First-principles data

DFT (r2SCAN) predicts that Mn1 O4 V1(100) in Cmmm, no. 65 (thickness t = 12.6 Å) has a work function Φ of 6.59 eV.
DFT-PBEsol gives N(O) in rutile-type silica (doped with 3.12% nitrogen and biaxially strained by +1% in the (001) plane) an a-axis length of 4.236 Å, a cell parameter along the c axis of 2.672 Å, a mean dopant-site bond length (CN = 3) of 1.807 Å and a ΔV_atom/V_atom of 0.258 %.